Simulation summary

the reaction Mo(N(CH3)2)4* → Mo(CH3NCH2)(N(CH3)2)3* + H* on Si-terminated tetragonal MoSi2(112) was studied in rev-vdW-DF2, where its magnitude of the TS imaginary frequency with the slab atoms held fixed equals 765 cm^-1, its net adsorbate charge at the transition state from Bader analysis equals -1.06 e and its ZPE difference between transition state and initial state equals -0.15 eV. Within rev-vdW-DF2, the reaction Co(iPr-dad)2* → Co(CH3CH(CH3)NCHCNCH(CH3)CH3)(iPr-dad)* + H* on Co/Si-terminated CoSi(100) precovered with 20.5 Co per nm² (1.56 nm² cell, iPr-dad: 1,4-diisopropyl-1,4-diazabutadiene) (remark: the surface itself rearranges; DFT didn't follow the whole path) is found to have a magnitude of the TS imaginary frequency with the slab atoms held fixed of 698 cm^-1, a net adsorbate charge at the transition state from Bader analysis of -1.23 e and a ZPE difference between transition state and initial state of -0.08 eV. the reaction Cu(CF3C(O)CC(CF3)O)(cod)* → Cu(cod)* + CF3C(O)CC(CF3)O* on Al-terminated θ-CuAl2(001) (cod: 1,5-cyclooctadiene) was studied in rev-vdW-DF2, where its magnitude of the TS imaginary frequency with the slab atoms held fixed equals 30 cm^-1, its net adsorbate charge at the transition state from Bader analysis equals -5.74 e and its ZPE difference between transition state and initial state equals 0.00 eV.